NiCuTe(110) slab [F-43m, #216], 8.2 Å thick film by HSE06 => DOS within ~0.2 eV of E_F 0.300 states/eV per atom